Task: estimate the DFT-HSE06 result for Mn₂CrO₆ (P3̄1m).
Answer: largest unsigned sphere-projected magnetic moment among manganese sites 2.59 Bohr magnetons and largest unsigned sphere-projected magnetic moment among chromium sites 1.80 Bohr magnetons

Task: estimate the DFT-r2SCAN result for NbCoSn (F4̄3m).
Answer: me* 1.40 m_0

Q: What does r²SCAN+U give for CsK₂NpO₄ (C2/m)?
A: The magnetic moment at the Np site is 1.74 Bohr magnetons.

Task: estimate the DFT-r2SCAN result for CaY2Cu9 (R-3m).
Answer: plasma energy ħω_p 4.11 eV, √⟨v_F²⟩ 4.16 ×10⁵ m/s, figure of merit ρ0λ 13.4 ×10⁻¹⁶ Ω m², minimum plasma energy ħω_p 4.01 eV, ħω_p (max) 4.16 eV and best-axis ρλ 12.9 ×10⁻¹⁶ Ω m²